Q: What does r²SCAN+rVV10 shifted to the HSE06 gap give for Cl5 In2 Pr1 (space group Pnma, orthorhombic) (remark: 4f levels left out)?
A: The E_onset (direct absorption, α = 1/μm) is 3.54 eV, the theoretical optical absorption onset relative to Eg is 0.37 eV, the E_onset (direct absorption, α = 10/μm) is 3.91 eV, the α_direct at λ = 589 nm is 0.00 per μm and the ideal solar conversion efficiency of a 0.5 micron thick PV cell without phonon-assisted absorption is 1.1 %.

Q: What does r²SCAN shifted to the HSE06 gap give for O9 P3 Rb1 Zn1 (space group R32, rhombohedral)?
A: The E_onset (direct absorption, α = 1/μm) is 7.41 eV, the theoretical optical absorption onset relative to Eg is 0.50 eV, the E_onset (direct absorption, α = 10/μm) is 8.71 eV, the α_direct at λ = 589 nm is 0.00 per μm and the ideal solar conversion efficiency of a 0.5 micron thick PV cell without phonon-assisted absorption is 0.0 %.